Computed values

tungsten(IV) sulfide (WS2), 2D sheet | MACE-MPA-0 (machine-learned potential) | mean 2D Young's modulus: 85.60 N/m
boron monophosphide (BP), 2D sheet | PET-OMAD-S (machine-learned potential) | mean 2D Young's modulus: 130.4 N/m
ZrSSe, 2D sheet | DFT-r2SCAN | mean 2D Young's modulus: 73.62 N/m
arsenic (As), 2D sheet | PBE+D3 | mean 2D Young's modulus: 31.32 N/m
CdZnBr4, 2D sheet | DFT-PBEsol | mean 2D Young's modulus: 30.30 N/m
elemental silicon (Si), 2D sheet | DFT-PBE | mean 2D Young's modulus: 70.02 N/m
ZrSe2, sheet | DFT-PBEsol | mean 2D Young's modulus: 64.36 N/m
WSeTe, sheet | PET-OMAD-S (machine-learned potential) | mean 2D Young's modulus: 104.9 N/m
LuTlAsCl, 2D sheet | DFT-PBEsol | mean 2D Young's modulus: 51.90 N/m
molybdenum(IV) selenide (MoSe2), 2D sheet | PW91 | mean 2D Young's modulus: 102.6 N/m
tungsten(IV) telluride (WTe2), 2D sheet | Stillinger-Weber (force field) | mean 2D Young's modulus: 83.64 N/m
Ge2SSe, 2D sheet | DFT-PBEsol | mean 2D Young's modulus: 42.01 N/m
WMoSe4, 2D sheet | DFT-PBE | mean 2D Young's modulus: 109.5 N/m
molybdenum(IV) sulfide (MoS2), 2D sheet | DFT-PBEsol | mean 2D Young's modulus: 133.2 N/m
stannic selenide (SnSe2), 2D sheet | DFT-PBE | mean 2D Young's modulus: 56.32 N/m
InBiPBr, 2D sheet | DFT-PBE | mean 2D Young's modulus: 38.26 N/m